ScPt2Zn3 in P6/mmm by HSE06 -> bulk elastic modulus 138 GPa
RuCoGaGe in F-43m by MACE-MPA-0 (machine-learned potential) -> bulk elastic modulus 199 GPa
Ba2HFI2 in P-4m2 by PET-MAD-S 1.6+D3(BJ) (machine-learned potential) -> bulk elastic modulus 31 GPa
hcp strontium by PET-OMAD-S (machine-learned potential) -> bulk elastic modulus 12 GPa; vs measured: Sr (Fm-3m): bulk modulus = 12.2 GPa (compressibility)
Cs2PbClBr5 in I4mm by PET-OMAD-S+D3(BJ) (machine-learned potential) -> bulk elastic modulus 17 GPa
Ti2W2CN in I-4m2 by PBEsol -> bulk elastic modulus 235 GPa
CaMg3Te4 in P-43m by PBEsol -> bulk elastic modulus 34 GPa
HgGe2ZnTe4 in C2/m by PET-OMat-S (machine-learned potential) -> bulk elastic modulus 30 GPa
Na2AcScSe4 in P2/m by SevenNet-0 (machine-learned potential) -> bulk elastic modulus 36 GPa
GePbSi3C4Sn in P1 by PET-OMAD-S (machine-learned potential) -> bulk elastic modulus 137 GPa
Rh7Al in Fm-3m by HSE06 -> bulk elastic modulus 273 GPa
CaNiPt2Al2 in Cmmm by PBEsol -> bulk elastic modulus 137 GPa
AlSnS2 in I4/mcm by PBEsol -> bulk elastic modulus 43 GPa
HfRuAl2 in F-43m by PET-OMAD-S (machine-learned potential) -> bulk elastic modulus 152 GPa
K2YO6Br in Fm-3m by BLYP -> bulk elastic modulus 99 GPa
CsCl-type LiHg by PET-OMAD-S (machine-learned potential) -> bulk elastic modulus 38 GPa
Li2InBS4 in I-4 by PBEsol -> bulk elastic modulus 51 GPa
Ca2CuZn3 in R-3m by PBEsol -> bulk elastic modulus 59 GPa
ordered Cd0.2Hg0.8Se in Imm2 by PBEsol -> bulk elastic modulus 52 GPa
RuRh in P-6m2 by PBEsol -> bulk elastic modulus 324 GPa
BAlN2 in R3m by PET-OMAD-S (machine-learned potential) -> bulk elastic modulus 253 GPa
Pd2Si3 in P6_3/mmc by PET-OMat-S (machine-learned potential) -> bulk elastic modulus 133 GPa
KCuC2 in P4/mmm by HISS+SOC -> bulk elastic modulus 34 GPa
CdHg2ZnS4 in P3m1 by PBEsol -> bulk elastic modulus 63 GPa
NiCuAs2 in P-3m1 by PBEsol -> bulk elastic modulus 129 GPa
TiNiIn5 in P4/mmm by HSE06 -> bulk elastic modulus 84 GPa
Ba2Zn2SiSn in P-6m2 by HSE06 -> bulk elastic modulus 42 GPa
YNiInSi2 in I-4m2 by PBEsol -> bulk elastic modulus 110 GPa
ordered GaP0.8Sb0.2 in R3m by PBEsol -> bulk elastic modulus 73 GPa
YAgSe2 in P-3m1 by LDA -> bulk elastic modulus 77 GPa
4H-carborundum, initially P63mc by PET-OMAD-S (machine-learned potential) -> bulk elastic modulus 213 GPa; vs measured: bulk modulus = 220 GPa (4H, 300 K)
Sc3GaN in Pm-3m by PBEsol -> bulk elastic modulus 120 GPa